Simulation summary

Crystal	Space group	Functional	Result
Mg3MnN4	Pmn21	r2SCAN	rms displacement along one axis at 298 K (Mg) 0.083 Å; rms displacement along one axis at 298 K (Mn) 0.060 Å; rms displacement along one axis at 298 K (N) 0.080 Å
SrAlIO6	P-31c	r2SCAN	rms displacement along one axis at 298 K (Sr) 0.085 Å; rms displacement along one axis at 298 K (Al) 0.071 Å; rms displacement along one axis at 298 K (I) 0.061 Å; rms displacement along one axis at 298 K (O) 0.084 Å